DFT results

- PtMn2Mo (P4/mmm), on the lattice of CrMn2Pt: optB88-vdW (remark: doubtful) density of states within about 0.2 eV of the Fermi level 0.795 states/eV per atom, mean Fermi velocity 4.068 10⁵ m/s, spin polarisation near the Fermi level -25.48 %, largest spin moment on one atom 1.095 μB
- FeZrCa2O6 (Fm-3m): r2SCAN density of states within about 0.2 eV of the Fermi level 0.152 states/eV per atom, spin polarisation near the Fermi level 97.22 %, largest spin moment on one atom 3.384 μB
- AgPdLu2 (P4/mmm), +1.5% uniaxial strain along [110]: LDA (remark: doubtful) density of states within about 0.2 eV of the Fermi level 0.580 states/eV per atom, mean Fermi velocity 6.452 10⁵ m/s
- Pb2HgBeAs4 (I-42m): r²SCAN+SOC density of states within about 0.2 eV of the Fermi level 0.082 states/eV per atom
- Ga6Ba (P4/mmm): BLYP density of states within about 0.2 eV of the Fermi level 0.401 states/eV per atom
- GaMoO4 (Cmmm): PBEsol density of states within about 0.2 eV of the Fermi level 0.243 states/eV per atom, shear modulus (Hill average) 112.0 GPa, Young's modulus (Hill average) 288.7 GPa, Poisson's ratio (Hill average) 0.289, longitudinal speed of sound in a polycrystal 7.870 km/s, transverse speed of sound in a polycrystal 4.284 km/s
- Ru3Zr2GeSi3 (Amm2): PBEsol density of states within about 0.2 eV of the Fermi level 0.456 states/eV per atom, shear modulus (Hill average) 62.51 GPa, Young's modulus (Hill average) 168.5 GPa, Poisson's ratio (Hill average) 0.348, longitudinal speed of sound in a polycrystal 5.863 km/s, transverse speed of sound in a polycrystal 2.833 km/s
- molybdenum diarsenide (C2/m), -0.8% biaxial strain in the (001) plane: r²SCAN+SOC density of states within about 0.2 eV of the Fermi level 0.301 states/eV per atom
- Mo2ZrN (Cmmm), on the lattice of Hf2ZrN: PBEsol density of states within about 0.2 eV of the Fermi level 0.999 states/eV per atom, mean Fermi velocity 2.798 10⁵ m/s
- SiSn (P3m1): PBEsol density of states within about 0.2 eV of the Fermi level 0.200 states/eV per atom, Drude plasma energy (mean over directions) 2.168 eV, Drude plasma energy (in the basal plane) 2.547 eV, Drude plasma energy (along c) 1.062 eV, resistivity times mean free path, ρλ (mean over directions) 53.16 10⁻¹⁶ Ω m², resistivity times mean free path, ρλ (in the basal plane) 40.04 10⁻¹⁶ Ω m²
- WC-type hafnium monosulfide: TPSS density of states within about 0.2 eV of the Fermi level 0.066 states/eV per atom
- CuPdLa2 (P4/mmm): HSE06 density of states within about 0.2 eV of the Fermi level 0.819 states/eV per atom, mean Fermi velocity 4.851 10⁵ m/s, shear modulus (Hill average) 17.30 GPa, Young's modulus (Hill average) 47.37 GPa, elastic constant C11 92.07 GPa, elastic constant C12 45.44 GPa
- NbC (Cmcm), on the lattice of NbB: vdW-DF3-opt2 density of states within about 0.2 eV of the Fermi level 0.573 states/eV per atom, mean Fermi velocity 5.578 10⁵ m/s
- MgSn2HgTe4 (P2/m): LDA density of states within about 0.2 eV of the Fermi level 0.309 states/eV per atom
- AgCu3 (Cmmm): PBEsol density of states within about 0.2 eV of the Fermi level 0.300 states/eV per atom, mean Fermi velocity 9.837 10⁵ m/s, Drude plasma energy (mean over directions) 8.640 eV, resistivity times mean free path, ρλ (mean over directions) 7.462 10⁻¹⁶ Ω m²
- YCoAl2 (Cmcm), +1.5% uniaxial strain along [100]: MS-PBEl density of states within about 0.2 eV of the Fermi level 0.762 states/eV per atom, energy relative to the unstrained cell 1.402 meV/atom, uniaxial stress, positive in tension 1.629 GPa